Computed values

* Ti2OsRu3Si2 (space group Pn-3m): optB86b-vdW (remark: doubtful: it includes the strain energy of another functional's geometry) ΔH$_{mix}$ relative to TiRu$_2$Si (Fm-3m) and TiOs$_2$Si (Fm-3m) 0.632 meV/atom
* Ti$_2$Os$_3$RuSi$_2$ (space group Pn-3m): DFT (r2SCAN) ΔH$_{mix}$ relative to TiRu$_2$Si (Fm-3m) and TiOs$_2$Si (Fm-3m) 0.187 meV/atom